Calculated properties

When Fe3Pt2 in I4/mmm, no. 139 is calculated with PET-OMat-S (machine-learned potential), the formation enthalpy is -0.1 eV atom⁻¹.